First-principles data

Compound & System & Functional & Remark & Result \\
\hline
hexafluorobutadiene adsorbed on bare amorphous InGaZnO4 & molecular adsorption, coverage 0.86 nm⁻² & r2SCAN+rVV10 & one small patch, and a learned potential made the glass; a bond of the surface opens & q$_{ads}$ (Bader, net) 0.10 e; ΔE$_{vac}$ on adsorption 0.49 eV \\
SiH3Cl adsorbed on Ir(111), with a quarter layer of O in fcc hollows (2×2) & coverage 0.98 per nm², intact & r2SCAN+rVV10 & at best metastable, as a reacted form is lower in r2SCAN+rVV10 & q$_{ads}$ (Bader, net) 0.12 e; Φ(with adsorbate) − Φ(without adsorbate) -0.80 eV \\
TiHBr3 adsorbed on Al-terminated γ-TiAl(110) & - & rev-vdW-DF2 & - & total net Bader charge summed over the adsorbate atoms -1.58 e; adsorbate-induced work function change, one adsorbate per 1.37 nm² 0.39 eV; upper end of the adsorbate's harmonic vibrational spectrum 1341 cm-1 \\
atomic oxygen adsorbed on the Ru(0001) surface at a cyclopentadienyl precoverage of 1.9 nm⁻² & cell cross-section 1.59 nm^2 & rev-vdW-DF2 & - & total net Bader charge summed over the adsorbate atoms -0.89 e; change in surface work function after adsorption 0.02 eV; upper end of the adsorbate's harmonic vibrational spectrum 457 cm-1 \\
Ti(NEt2)4 adsorbed on hydroxylated α-Al2O3(0001), with 15.3 bridging OH per nm² & molecular adsorption, coverage 0.73 nm⁻² & r2SCAN+rVV10 & - & q$_{ads}$ (Bader, net) 0.01 e; ΔE$_{vac}$ on adsorption -0.08 eV \\
Ru(EtCp)2 adsorbed on bare bixbyite In2O3(111) & coverage 0.56 per nm², intact & r2SCAN+rVV10 & - & q$_{ads}$ (Bader, net) 0.07 e; ΔE$_{vac}$ on adsorption -0.76 eV \\
Ni(cyclo[CCHCHCHCH])(CH2CHCH2) adsorbed on Al/Ni-terminated NiAl(110) precovered with 3.2 I per nm² & cell cross-section 0.94 nm^2 & rev-vdW-DF2 & the layer rearranges into a higher form than its reference, and a lower one may exist & total net Bader charge summed over the adsorbate atoms -1.25 e; change in surface work function after adsorption -0.27 eV; upper end of the adsorbate's harmonic vibrational spectrum 3117 cm-1 \\
octafluorocyclobutane adsorbed on α-cristobalite SiO2(101) with 4.9 single silanols per nm² & molecular adsorption, coverage 0.61 nm⁻² & r2SCAN+rVV10 & - & q$_{ads}$ (Bader, net) -0.03 e; ΔE$_{vac}$ on adsorption -0.06 eV \\
atomic Ni adsorbed on Si-terminated NiSi2(111) & - & rev-vdW-DF2 & - & total net Bader charge summed over the adsorbate atoms -0.28 e; adsorbate-induced work function change, one adsorbate per 1.15 nm² -0.03 eV; upper end of the adsorbate's harmonic vibrational spectrum 217 cm-1 \\
CH$_3$C(O)CHC(CH$_2$)O_ads on rhodium (111) & - & rev-vdW-DF2 & - & total net Bader charge summed over the adsorbate atoms -0.63 e; adsorbate-induced work function change, one adsorbate per 1.01 nm² -0.70 eV; upper end of the adsorbate's harmonic vibrational spectrum 3101 cm-1 \\
adsorbed Ir(CH$_3$)(CO)$_3$ on Al/Ir-terminated IrAl(110) & - & rev-vdW-DF2 & some starts fell apart, so it may be short-lived & total net Bader charge summed over the adsorbate atoms -0.83 e; adsorbate-induced work function change, one adsorbate per 1.02 nm² 0.14 eV; upper end of the adsorbate's harmonic vibrational spectrum 3036 cm-1 \\
SiH$_4$ on the Si-terminated (111) facet of TiSi$_2$ (C54 structure) after preadsorption of 4.4 CH$_3$CH(CH$_3$)O per nm² & cell cross-section 1.36 nm^2 & rev-vdW-DF2 & the surface itself rearranges; the layer rearranges into a lower form than its reference; an adsorbed state may be short-lived; it may split as it lands; the search may have missed a lower arrangement of the layer & total net Bader charge summed over the adsorbate atoms 0.00 e; change in surface work function after adsorption 0.01 eV; upper end of the adsorbate's harmonic vibrational spectrum 2185 cm-1 \\